formula & space group & system & functional & remark & result \\
\hline
orthorhombic yttrium molybdate & Pbcn & - & r2SCAN & - & calculated least direct gap 4.47 eV \\
Cu6GeMoS8 & F-43m & - & r2SCAN & - & bulk modulus 86 GPa \\
Ca4UON4 & I4/m & - & r2SCAN & - & density 5.33 g/cm³; energy above competing phases 19 meV/atom; cohesive energy 5.41 eV/atom \\
GeOsSe & Pmn21 & - & r²SCAN+rVV10 & - & density 10.95 g/cm³; energy above competing phases 5 meV/atom \\
L12 cerium trialuminide & - & - & r2SCAN & - & formation energy -0.35 eV/atom \\
CaGd3Tb4N8 & R-3m & - & r2SCAN & 4f moments left out; the magnetic order is undecided & net magnetic moment 1.25 μB/atom \\
TiNb2Se6 & P-3m1 & - & r²SCAN+rVV10 & - & bulk modulus 42 GPa \\
Mg3CdO4 & Pmn21 & (100) surface & r2SCAN & - & surface energy 1.37 J/m2 \\
AgAu6Sc7O14 & P63/m & - & HSE06 & - & calculated band gap with spin-orbit coupling 2.94 eV \\
Mg14Cd6Zn14SnSe35 & Cm & (201) surface & r2SCAN & - & surface energy 0.50 J/m2 \\
NaGe28MoTe6Se24 & P1 & - & r2SCAN & - & density 5.39 g/cm³; energy above competing phases 97 meV/atom; cohesive energy 3.32 eV/atom \\
Rb2GeO3 & Cmc21 & - & r2SCAN & - & density 4.01 g/cm³; cohesive energy 4.19 eV/atom \\